## CuCrGeS4 (space group C2/m), S(Ge)^0, 28-atom simulation cell
DFT (LDA) results
total spin magnetic moment of the cell: 0.000 Bohr magnetons
largest local magnetic moment (spin contribution): 2.683 Bohr magnetons